First-principles data

Ba₂Y₂LiAg₃ in I4mm, [001] axis strained uniaxially by -1% | DFT (r2SCAN) | mean strain normal to the load axis 0.297 %
Si₅GeP₆ in Cm | HSE06+D3(BJ) (remark: doubtful) | conduction-band effective mass 0.34 m₀
Ba₂V₂Se₂OF₂ in I4/mmm, [100] axis strained uniaxially by -1.5% | DFT (r2SCAN) (remark: not the ground state; without LO-TO splitting) | top zone-centre optical mode 402 cm-1
BeCd₂ZnTe₄ in R3m | DFT (PBEsol) | Θ_D (elastic) 195.9 K
Mg₂AgInSe₄ in I4̄2m, (100)-plane biaxial strain: -1.5% | hybrid DFT (HSE06) (remark: without LO-TO splitting) | top zone-centre optical mode 283 cm-1
V₃Mn₆ZnCd₂ in Cmmm | DFT (r2SCAN) (remark: doubtful) | total magnetic moment per atom 1.19 Bohr magnetons per atom
SnGeSi in P3̄m1, [112̄0]–[11̄00] shear strain: +5.4% | DFT (PBEsol) (remark: without LO-TO splitting) | top zone-centre optical mode 416 cm-1
InAl₃BN₅ in R3m | DFT (PBEsol) | average volume per atom 10.5 Å^3/atom